Simulation summary

| compound | symmetry | method | result |
|---|---|---|---|
| ordered Hg$_{0.25}$Cd$_{0.25}$Zn$_{0.5}$Te | P-4m2, #115 | PET-OMat-S (machine-learned potential) | energy of formation -0.38 eV per atom |
| Ti6ZnSi | P-6m2 | PET-OMat-S (machine-learned potential) | lowest optical phonon at the zone centre (negative if imaginary) 100.7 cm⁻¹ |